At the r2SCAN level, GaIn3Ca in C2/m, No. 12 shows an enthalpy of formation of -0.29 eV atom⁻¹.

At the r²SCAN + SOC level, C10H10AgF6N4PS in P21212, No. 18 shows a r2SCAN band gap with spin-orbit coupling of 2.80 eV.